Computed values

Within LDA, trigonal vanadium chromium tantalum carbide VCr2Ta3C6 (space group P3) is found to have a volume of 10.3 Å3/atom.

HgTe (space group P3221) was studied in LDA (remark: doubtful: it includes the strain energy of another functional's geometry), where its ΔHf equals -0.05 eV per atom. As measured, HgTe (F-43m) has a formation enthalpy of -7.6 kcal/mol (298 K).

Hafnium at a substitutional site in alpha-Zr (2.78% Hf) was studied in r2SCAN, where its density of states within about 0.4 eV of the Fermi energy equals 0.953 states/eV per atom.

tetragonal Hf2Ti6CN7 (space group I4/mmm) was studied in LDA, where its density of states within about 0.4 eV of the Fermi energy equals 0.371 states/eV per atom.

Within PBE+D3(BJ), a nanosheet of FeOCl-type ZrNBr (2 layers) is found to have an IP of 6.39 eV.

Within r2SCAN+rVV10, the (010) face of orthorhombic magnesium zinc oxide Mg2ZnO3 (space group Immm) (8.6 Å film) is found to have an EA of 2.06 eV.

MnCoAlSi (space group F-43m) was studied in PBE (remark: doubtful: it includes the strain energy of another functional's geometry), where its ΔHf equals -0.41 eV per atom.

Within SCAN, a (0001) surface slab of Tl (about 14 Å thick) is found to have a calculated energy band gap of 0.00 eV.

The (110) face of tetragonal cobalt nickel silicide CoNiSi4 (space group I41/amd) (5.7 Å film) was studied in PBEsol, where its workfunction equals 4.94 eV.

Within LDA, the (010) surface of Ge2N2O (space group Cmc21) (5.8 Å film) is found to have an EA of 4.87 eV.

Within PBE, tetragonal MnCoNi6 intermetallic (space group P4/mmm) is found to have a density of states within about 0.4 eV of the Fermi energy of 1.159 states/eV per atom, a spin polarization P close to the Fermi level of -45.37 % and a highest spin magnetic moment among all atomic sites of 3.226 μ_B.

SnGe2W3O15 (space group Cm) was studied in SevenNet-l3i5 (machine-learned potential), where its K0 equals 150 GPa.